We ran r2SCAN on HSE06 geometries on a Mg_Ti-V_O pair in rutile TiO2 in P42/mnm, no. 136 (charge -1, spin 1/2, about C1 symmetry, nucleus: Ti with 6 O at 1.92 to 2.00 Å, 3.58 Å from the atom with the most spin, mean of 2 alike) (remark: hardly checked against measurements for such a metal; much of the isotropic part may be the PAW potential's error; the orbital term is left out, and may be large; in a test radical the isotropic part was over 25% off the all-electron value) and found that its ⁴⁷Ti isotropic hyperfine coupling constant is -1.39 MHz.